Within r2SCAN, fcc gold (under uniaxial strain of +1.5% in the [111] direction, other dimensions fixed) is found to have a density of states within about 0.2 eV of the Fermi level of 0.273 states/eV per atom, a mean Fermi velocity of 14.20 10⁵ m/s, a Drude plasma energy (mean over directions) of 9.114 eV, a Drude plasma energy (in the basal plane) of 9.135 eV, a Drude plasma energy (along c) of 9.073 eV and a resistivity times mean free path, ρλ (mean over directions) of 8.535 10⁻¹⁶ Ω m². Measurements on unstrained Au (Fm-3m) find a plasma energy of 8.9 eV (Drude fit with constant interband permittivity), a plasma energy of 8.6 eV (Drude model) and a plasma energy of 9 eV (Drude, interband term separate).
Pb$_{2}$Ge$_{3}$C (#8) (under 4 GPa) was studied in r2SCAN (remark: without LO-TO splitting), where its top optical phonon equals 639 cm⁻¹.
Within LDA, Ca$_{2}$Sr$_{2}$As$_{2}$S (#139) (remark: without LO-TO splitting) is found to have a top optical phonon of 471 cm⁻¹.
Within r2SCAN, CuGa2AsS2 (I-4m2) (-1% uniaxial strain along [100]) is found to have an energy relative to the unstrained cell of 0.785 meV/atom and a uniaxial stress, positive in tension of -1.219 GPa.
Within HISS, WTi (#139) is found to have a volume of 16.1 Å³ per atom.
Within r2SCAN, Al$_{3}$Ni$_{2}$Y (#191) is found to have an energy of formation of -0.67 eV per atom.
Ga5N3As2 (R3m) (+2% biaxial strain in the (10-10) plane) was studied in r2SCAN, where its lattice constant c equals 44.64 Å, its density equals 5.653 g/cm³, its mean distance to the nearest neighbour equals 2.082 Å, its shortest distance from N to its first shell of neighbours equals 1.950 Å, its longest distance from N to its first shell of neighbours equals 2.129 Å and its strain normal to the (10-10) plane equals -1.320 %.
Within WC, NiV$_{2}$Si$_{2}$ (#71) is found to have a calculated band gap of 0.00 eV.
Zn$_{4}$ScCa (#47) ((001) in-plane biaxial strain of +2%) was studied in HSE06, where its lowest optical phonon at the zone centre (negative if imaginary) equals 79.45 cm⁻¹.
CdSe (P42/mnm) (+3.6% shear strain between [110] and [001]) was studied in HSE12, where its lowest optical phonon at the zone centre (negative if imaginary) equals 17.43 cm⁻¹.
Within TM, MgTiAuCu (F-43m) is found to have an energy of formation of -0.24 eV per atom.
BeCsAs (#129) was studied in evGW0@r2SCAN, where its calculated band gap equals 1.39 eV.
LuLaZnSiO$_{6}$ (#146) was studied in WC, where its volume equals 10.9 Å³ per atom.
Within optB88-vdW, W$_{2}$NbTa (#225) is found to have a calculated band gap of 0.00 eV.
Within HSE06, ScCsGeBr$_{6}$ (#149) is found to have a calculated band gap of 3.88 eV.
Within optB88-vdW, H6O2ICl (R3m) (-1% biaxial strain in the (0001) plane) (remark: doubtful: it relaxed to a cell whose proportions differ from the given one's by over 8%) is found to have a lowest optical phonon at the zone centre (negative if imaginary) of 87.37 cm⁻¹.
NiPt$_{3}$Ti$_{4}$Ge$_{4}$ (#160) was studied in PBEsol, where its hole mass (harmonic mean over directions) equals 0.799 m_e, its shear modulus (Hill average) equals 67.85 GPa, its Young's modulus (Hill average) equals 178.9 GPa, its elastic constant C11 equals 262.7 GPa and its elastic constant C12 equals 119.9 GPa.
InTa$_{3}$ (#223) was studied in PET-OMAD-S (machine-learned potential), where its bulk modulus equals 174 GPa.
Within PBEsol, PdNb$_{3}$ (#223) is found to have an energy of formation of -0.17 eV per atom.
Within PET-OMat-S (machine-learned potential), CuScMg$_{2}$ (#99) is found to have a shear modulus (Hill average) of 26.90 GPa, a Young's modulus (Hill average) of 68.64 GPa, an elastic constant C11 of 86.42 GPa, an elastic constant C12 of 24.81 GPa, an elastic constant C13 of 44.64 GPa and an elastic constant C33 of 59.53 GPa.
Within PBEsol, AuLaO$_{2}$ (#166) (under 4 GPa) is found to have a static permittivity of 12.5.
Within optB88-vdW, Fe7Al2 (P-3m1) (+3.6% biaxial strain in the (0001) plane, other dimensions held) is found to have a net moment of 1.75 μB per atom.
K2AgRhH6 (P-3m1) (on the lattice of Rb2AgRhH6) was studied in HISS, where its lowest optical phonon at the zone centre (negative if imaginary) equals -30.88 cm⁻¹.
LaAg$_{5}$Ba$_{2}$Se$_{5}$S (#8) ((010) in-plane biaxial strain of -1%) was studied in r2SCAN50, where its calculated smallest direct gap equals 4.684 eV.
Within HSE06, NaLuPoTe (R-3m) (2 + 2 superlattice) is found to have a calculated band gap of 1.75 eV.
CaSrSb (#139) (under 6 GPa) was studied in r2SCAN+rVV10, where its volume equals 29.9 Å³ per atom.
ZrTiB$_{2}$ (#38) (cell parameters taken from TiTaB$_{2}$) was studied in r2SCAN, where its resistivity at 300 K equals 19.4 μΩ cm.
Within PBEsol, KVI3 (P63/mmc) (remark: not the ground state) is found to have a net moment of 0.60 μB per atom.
Ca4BiTe2Br (I4/mmm) (at 1 GPa) was studied in PBEsol (remark: without LO-TO splitting), where its top optical phonon equals 191 cm⁻¹.
La$_{4}$GeP (#123) was studied in r2SCAN, where its energy of formation equals -0.89 eV per atom.
Within PBEsol, Zn$_{5}$MgS$_{3}$Se$_{3}$ (#156) is found to have a mean electron mass of 0.14 electron masses.
sodium gallate (#122) ((100) in-plane biaxial strain of -2%) was studied in HSE06+BSE, where its refractive index at 589 nm with excitons equals 1.863.